When ZrMo3N4 (space group P2/m) is calculated with BLYP, the formation energy is -0.79 eV per atom.